{"compound": "adsorbate-free Ir(111)", "system": "C atom (bonded to 3 H and Si; one of 3 alike) of intact adsorbed SiMe3(OMe), at a coverage of 0.98/nm²", "method": "PBEsol ΔSCF on r2SCAN+rVV10 geometries", "remark": "its lab check passed, but had no case like this", "C 1s binding energy (referenced to the Fermi level, calibrated to one measured line) [eV]": 283.49}
{"compound": "clean monoclinic HfO₂(1̄11) slab", "system": "C atom (bonded to H and 2 C; one of 3 alike) of intact adsorbed pyridine, at a coverage of 0.76/nm²", "method": "PBEsol ΔSCF on r2SCAN+rVV10 geometries", "remark": "its lab check passed, but had no case like this", "C 1s core-level binding energy (CLBE, from the surface's pre-adsorption vacuum level, aligned to one measured peak) [eV]": 290.93}
{"compound": "adsorbate-free Mo(110)", "system": "C atom (in C2H4; bonded to 2 H and C, and to 2 Mo of the surface) of the adsorbed product of the step Et* → CH2=CH2* + H* (earlier: Et is adsorbed alone), at a coverage of 0.89/nm²", "method": "RPBE ΔSCF on r2SCAN+rVV10 geometries", "remark": "the product may have lower forms", "C 1s binding energy (referenced to the Fermi level, calibrated to one measured line) [eV]": 284.03}
{"compound": "α-cristobalite SiO₂(101) slab with single (Q3) silanols at a coverage of 4.9 nm⁻²", "system": "C atom (in C7H12HfNO2; bonded to 3 H and N; one of 2 alike) of the adsorbed product of the step O-Hf(C5H5)(NMe2)2* + H2O2 → O-Hf(C5H5)(NMe2)(OOH)* + HNMe2 (earlier: HfCp(NMe2)3 binds at O-H and loses NMe2 as HNMe2), at a coverage of 0.61/nm²", "method": "PBEsol ΔSCF on r2SCAN+rVV10 geometries", "remark": "its lab check passed, but had no case like this; the product may have lower forms", "C 1s core-level binding energy (CLBE, from the surface's pre-adsorption vacuum level, aligned to one measured peak) [eV]": 290.73}